| compound | space group | case | theory | ionisation energy by G0W0 [eV] | electron affinity by G0W0 [eV] |
|---|---|---|---|---|---|
| rhombohedral Fr3SbTe3(11-20) surface | R3m | atoms: as cut | band alignment in G0W0 (on r2SCAN's bands) | 4.65 | 2.10 |